r²SCAN+rVV10 predicts that the reaction O-SiMe3* + Sn(NMe2)4 → O-Sn(NMe2)3* + SiMe3(NMe2) (inhibitor's displacement; following O-H* + SiMe3(NMe2) → O-SiMe3* + HNMe2; the grafted Si is bonded to one O of the surface) on α-cristobalite SiO2(101) with 4.9 single silanols per nm² (1.63 nm² cell) has a R(Sn-O) in the transition-state geometry, new bond of 2.97 angstrom, a R(Si-N) in the transition-state geometry, new bond of 1.92 angstrom, a TS bond length of the Si–O bond that is cleaved of 2.27 angstrom, a TS bond length of the Sn–N bond that is cleaved of 2.19 angstrom and a lower bound on the imaginary frequency of the transition state of 86 cm^-1.